Computed values

Task: estimate the r²SCAN+D3(BJ)-ATM result for P incorporated on the Se sublattice (site 3 of 4) in In8Te3Se4S in P3m1, no. 156 (sublattice concentration 1/12) (remark: doubtful: it includes the strain energy of another functional's geometry).
Answer: substitutional energy 1.77 eV

Q: What does GGA-PBEsol give for Pd incorporated on the Zn sublattice in ZnV2O6 in C2, no. 5 (sublattice concentration 1/4) (remark: doubtful: this method may have relaxed the cell to another structure than the given one)?
A: The substitutional energy is 2.37 eV.

Task: estimate the BEEF-vdW result for Ti incorporated on the Nb sublattice in Ta2NbW5 in P-4m2, no. 115 (sublattice concentration 1/4) (remark: doubtful: it includes the strain energy of another functional's geometry).
Answer: substitutional energy 0.11 eV

Task: estimate the r²SCAN result for Cr substituting for Zr in BaZrO3 in I4/mcm (1 in 8) (remark: doubtful).
Answer: substitutional energy 5.46 eV

Task: estimate the HSE06 result for Ni incorporated on the Mo sublattice (site 2 of 2) in beta-MgMoO4 (sublattice concentration 1/4).
Answer: substitutional energy 9.88 eV

Q: What does r²SCAN give for Cu incorporated on the Co sublattice in CoCr2O4 in I4_1/amd, no. 141 (sublattice concentration 1/4)?
A: The substitutional energy is 1.40 eV.

Task: estimate the HSE06 result for Zr incorporated on the Nb sublattice (3-fold site) in Nb3GaC2 in P6_3/mmc, no. 194 (sublattice concentration 1/24).
Answer: substitutional energy -0.28 eV

Q: What does HSE06 give for Cl substituting for Se (site 2 of 7) in GeGa4Se7 in Pc (1 in 28) (remark: doubtful: a missing or small moment may come from starting with too little spin, or none)?
A: The substitutional energy is 1.43 eV.

Q: What does PET-OMat-S (machine-learned potential) give for Ge substituting for Ga in Ca2IrGaO6 in C2/m (1 in 4)?
A: The substitutional energy is 0.23 eV.

Q: What does PET-MAD-S 1.6+D3(BJ) (machine-learned potential) give for Ta incorporated on the Hf sublattice in HfZr2S6 in R-3, no. 148 (sublattice concentration 1/4)?
A: The substitutional energy is 1.81 eV.

Q: What does GGA-PBEsol give for In substituting for W in WPt2 in Immm (1 in 9)?
A: The substitutional energy is 0.72 eV.

Q: What does r²SCAN give for In incorporated on the Ge sublattice in LaMnGe in P4/nmm, no. 129 (sublattice concentration 1/8)?
A: The substitutional energy is 1.01 eV.

Task: estimate the GGA-PBEsol result for Hg incorporated on the Zn sublattice in Hf4ZnGaN2 in P-6m2, no. 187 (sublattice concentration 1/4).
Answer: substitutional energy -0.26 eV

Q: What does r²SCAN give for Ga incorporated on the Ti sublattice in Pb2ZrTiO6 in R3m, no. 160 (sublattice concentration 1/4)?
A: The substitutional energy is 6.02 eV.

Q: What does GGA-PBEsol give for Si incorporated on the Ge sublattice in TaGe in P2_13, no. 198 (sublattice concentration 1/16)?
A: The substitutional energy is -0.27 eV.

Task: estimate the r²SCAN+rVV10 result for Sn incorporated on the Si sublattice in Sc3SiC in Pm-3m, no. 221 (sublattice concentration 1/8).
Answer: substitutional energy -0.63 eV

Q: What does GGA-PBEsol give for Sb incorporated on the Ge sublattice in La3GeSe2 in C2/m, no. 12 (sublattice concentration 1/5)?
A: The substitutional energy is -0.58 eV.

Q: What does PET-OMAD-S (machine-learned potential) give for K incorporated on the La sublattice (12-fold site) in La2Sn5 in P2/m, no. 10 (sublattice concentration 1/8)?
A: The substitutional energy is 1.96 eV.

Task: estimate the r²SCAN result for V substituting for Si in CdI2-type SiS2 in P-3m1 (1 in 9) (remark: doubtful: it includes the strain energy of another functional's geometry).
Answer: substitutional energy -0.51 eV

Q: What does r²SCAN give for P incorporated on the O sublattice (site 2 of 3) in Sr3Hf2O7 in Ccce, no. 68 (sublattice concentration 1/14) (remark: doubtful)?
A: The substitutional energy is 6.30 eV.

Task: estimate the r²SCAN result for Al incorporated on the Ni sublattice in NiB in Cmcm, no. 63 (sublattice concentration 1/12).
Answer: substitutional energy 1.35 eV

Q: What does r²SCAN give for In substituting for Hg in HgGeF6 in R-3 (1 in 4)?
A: The substitutional energy is -2.43 eV.

Task: estimate the LDA result for Sn incorporated on the Sb sublattice (next to 1 Ga and 3 In) in In2Ga4AlSb7 in Imm2, no. 44 (sublattice concentration 1/14) (remark: doubtful: it includes the strain energy of another functional's geometry).
Answer: substitutional energy 0.57 eV

Q: What does rev-vdW-DF2 give for Fe substituting for Ni in Sr2NiSi3 in Pmm2 (1 in 4) (remark: doubtful: it includes the strain energy of another functional's geometry)?
A: The substitutional energy is 1.16 eV.